ScPtCuGa in F-43m
functional: vdW-DF3-opt1
volume: 15.2 Å³/atom

zinc(II) selenide in P6<sub>3</sub>/mmc
functional: WC
density of states within about 0.2 eV of the Fermi level: 0.160 states/eV per atom
mean Fermi velocity: 3.390 10⁵ m/s

Ir3Cd7 in Im-3m
functional: optB88-vdW
density of states within about 0.4 eV of the Fermi level: 0.486 states/eV per atom

PbInSb in R3m
functional: PET-OMAD-S (machine-learned potential)
remark: without LO-TO splitting
highest zone-center phonon: 120 cm-1